Calculated properties

- Ti3NbAl2Ru6 in C2/m, #12: BLYP calculated electronic band gap 0.00 eV